{"formula": "scheelite-type O4VY", "sg": "I41/a, no. 88", "xc": "PBE", "highest zone-centre vibration of the computed cell [cm⁻¹]": 809.1}
{"formula": "Pb3Se2SnTe2", "case": "nanosheet", "xc": "PBE", "highest zone-centre vibration of the computed cell [cm⁻¹]": 170.4}
{"formula": "YInN2", "sg": "P4/mmm", "xc": "PBEsol", "highest zone-centre vibration of the computed cell [cm⁻¹]": 463.9, "energy of mixing from YN and InN in the Fm-3m structure [meV/atom]": 41.53}
{"formula": "HfO2", "sg": "P42/nmc, no. 137", "xc": "MACE-MPA-0+D3(BJ) (machine-learned potential)", "highest zone-centre vibration of the computed cell [cm⁻¹]": 709.0}
{"formula": "HfO4Zr", "sg": "I41/a, no. 88", "xc": "PBEsol", "highest zone-centre vibration of the computed cell [cm⁻¹]": 694.2, "energy of mixing from ZrO2 and HfO2 in the P42/nmc structure [meV/atom]": 0.340}
{"formula": "BaSrPb2O6", "sg": "Imm2", "xc": "SevenNet-0 (machine-learned potential)", "highest zone-centre vibration of the computed cell [cm⁻¹]": 562.2}
{"formula": "Pb4S4Se3Sn4Te", "sg": "R3m, no. 160", "xc": "PBE", "highest zone-centre vibration of the computed cell [cm⁻¹]": 177.1, "energy of mixing from PbSnSSe and PbSnSTe in the R3m structure [meV/atom]": 6.771}
{"formula": "HfO6Sr2Ti", "sg": "P4/mbm, no. 127", "xc": "MACE-MPA-0+D3(BJ) (machine-learned potential)", "highest zone-centre vibration of the computed cell [cm⁻¹]": 831.4}
{"formula": "AlN", "case": "nanosheet", "xc": "PET-OMat-S (machine-learned potential)", "highest zone-centre vibration of the computed cell [cm⁻¹]": 862.9}
{"formula": "GeO16Si4Sn2Zr", "sg": "Fmmm, no. 69", "xc": "rigid-ion Morse (force field)", "highest zone-centre vibration of the computed cell [cm⁻¹]": 1040}
{"formula": "Al2F8KRb", "sg": "Cmmm, no. 65", "xc": "PET-MAD-S 1.6 (machine-learned potential)", "highest zone-centre vibration of the computed cell [cm⁻¹]": 669.0}
{"formula": "AlB3P4", "sg": "P-43m", "xc": "PBEsol", "highest zone-centre vibration of the computed cell [cm⁻¹]": 699.6, "energy of mixing from AlP and BP in the F-43m structure [meV/atom]": 256.2}